Computed values

DFT (PBEsol) gives LuBiV2O8 in I-4 a formation energy of -2.54 eV per atom.
DFT (r2SCAN) predicts that Ca on the Na site (CaNa) in rhombohedral CrNaSe$_{2}$ in R-3m (1 out of 7) has a lattice constant a of 3.794 Å, a lattice constant c of 20.06 Å, a mean distance from the doped site to its 6 nearest neighbours of 2.932 Å and a change in volume per atom of 0.927 %.
PBE+D3(BJ) gives an atomically thin sheet of monoclinic HgCd$_{3}$Cl$_{5}$Br$_{3}$ in Cm (1 ML) a calculated band gap of 2.70 eV.
DFT (r2SCAN) gives Ga on the Si site (GaSi) (site 2 of 2) in tetragonal ScSi$_{2}$NbO$_{8}$ in I-4m2 (1 out of 6) (remark: doubtful: the moment doesn't fit the electron count, so bands are partly filled on this k-mesh) a net spin moment of the cell of 0.778 μB and a largest spin moment on one atom of 0.059 μB.
PET-OMat-S (machine-learned potential) predicts that a sheet of Ga6Se5S has an energy of mixing from GaSe and GaS as such sheets of 2.196 meV/atom.
LDA (VWN) predicts that an atomically thin sheet of orthorhombic WTaS$_{4}$ in Pmma (2-layer stack) has a calculated band gap of 0.00 eV.
PBEsol+D3 gives a neutral Cu interstitial defect (Cu$_{i}$) in cubic Ge$_{3}$N$_{4}$ (germanium nitride) in I-43d (28-atom supercell, Ge-rich conditions) (remark: doubtful: it includes the strain energy of another functional's geometry) a formation energy of 4.97 eV.
DFT (PBE) predicts that a (11-20)-oriented surface of trigonal MoWTa in P3m1 (6.8 Å thick film) has a work function of 4.69 eV.
HSE06@PBE gives a neutral Ge antisite on the Si site (GeSi) (site 1 of 2) in orthorhombic ordered Si$_{0.75}$Ge$_{0.25}$O$_{2}$ in Cmmm (24 atoms per supercell) a calculated widest gap near the Fermi level of 5.935 eV and a calculated gap between filled and empty levels of 5.935 eV.
r2SCAN+rVV10 gives Hf on the Ti site (HfTi) in D022 titanium trialuminide (1 out of 9) (remark: doubtful: it includes the strain energy of another functional's geometry) a substitution energy of 0.15 eV.
DFT (PBE) predicts that the (001) surface of YTaO4 in P21/c (3.8 Å film) has a mean distance to the nearest neighbour of 1.952 Å, a distance between the film's outermost nuclei of 3.248 Å and a shortest distance between two atoms of 1.835 Å.
vdW-DF predicts that orthorhombic ordered W$_{0.5}$Mo$_{0.5}$ in Cmmm has a calculated band gap of 0.00 eV.